Calculated properties

formula & case & theory & remark & harmonic wavenumber (intensity-weighted mean) [cm-1] \\
\hline
α-cristobalite SiO2(101) with a single-silanol density of 4.9 nm⁻² & band of the Hf-O stretch of OH bonded to Hf (the 3rd highest in wavenumber of 3 such; 2 modes per cell) at the reacting site after the step O-HfCl(OH)2* + H2O → O-Hf(OH)3* + HCl (earlier: HfCl4 binds at O-H and loses Cl as HCl, then H2O replaces the grafted group's Cl with OH, releasing HCl (twice)), in-plane cell area of 1.6 nm² & rev-vdW-DF2 & such values missed their lab check in r2SCAN+rVV10; the product may have lower forms; less sure, as it couples to atoms that were held & 537 \\